| Compound | Case | Theory | Remark | Result |
|---|---|---|---|---|
| Ga vacancy near the Al2O3/In0.5Ga0.5As(001) (As-terminated) interface | 8.4 Å into In0.5Ga0.5As from interface 2, lower As-terminated (001) In0.5Ga0.5As against Al2O3, site bonded to 4 As | HSE | one site in one model; a metastable level; this method missed its lab check | vertical trap level above EV of In0.5Ga0.5As, charge state -1 → -2 0.48 eV; E_rel (q: -1 → -2, after the vertical transition) 0.35 eV; vertical trap level above EV of In0.5Ga0.5As, charge state -2 → -1 0.05 eV; E_rel (q: -2 → -1, after the vertical transition) 0.08 eV; mass-weighted structural difference between the equilibrium geometries in charge states -1 and -2 5.5 amu^½ Å |
| Ga vacancy near the interface of coherently strained In0.5Ga0.5As on InP(001) | interface 1, 8.1 Å into In0.5Ga0.5As, 4×As coordination | HSE | one site in one model; a metastable level; the defect moves or rebonds away from this site; this method missed its lab check | vertical trap level above EV of In0.5Ga0.5As, charge state +3 → +2 0.70 eV; E_rel (q: +3 → +2, after the vertical transition) 0.55 eV; mass-weighted structural difference between the equilibrium geometries in charge states +3 and +2 12.0 amu^½ Å |